First-principles data

ordered Sr0.5Ca0.5HfN2 (P4mm, no. 99), biaxially strained by +0.8% in the (001) plane
functional: DFT-r2SCAN
lowest optical phonon at the zone centre (negative if imaginary): -71.49 cm⁻¹
mean electronic relative permittivity: 6.016
long-wavelength refractive index (mean over directions): 2.453
birefringence (extraordinary less ordinary index): 0.035

Sc2AgGa3 (Pmm2, no. 25), at 8 gigapascals
functional: DFT-PBEsol
lowest optical phonon at the zone centre (negative if imaginary): 84.65 cm⁻¹

GeSi5C6 (R3, no. 146)
functional: DFT-r2SCAN
lowest optical phonon at the zone centre (negative if imaginary): 231.8 cm⁻¹
mean electronic relative permittivity: 6.764
long-wavelength refractive index (mean over directions): 2.601
birefringence (extraordinary less ordinary index): 0.061

ordered Mg0.8Zn0.2S0.6Se0.4 (R3m, no. 160)
functional: DFT-r2SCAN
lowest optical phonon at the zone centre (negative if imaginary): 37.60 cm⁻¹

K2HgSiSe4 (I-42m, no. 121), +1.2% uniaxial deformation along [001]
functional: DFT-r2SCAN
lowest optical phonon at the zone centre (negative if imaginary): 33.85 cm⁻¹
mean electronic relative permittivity: 5.199
long-wavelength refractive index (mean over directions): 2.280
birefringence (extraordinary less ordinary index): 0.464

Mg3RhCd2 (P4/mmm, no. 123)
functional: DFT-r2SCAN
lowest optical phonon at the zone centre (negative if imaginary): 70.98 cm⁻¹

GaTeS (Cmcm, no. 63), at 4.5 gigapascals
functional: DFT-HSE06
lowest optical phonon at the zone centre (negative if imaginary): -167.4 cm⁻¹

Cs2SrZn2S4 (C2/m, no. 12)
functional: SevenNet-l3i5 (machine-learned potential)
lowest optical phonon at the zone centre (negative if imaginary): 40.47 cm⁻¹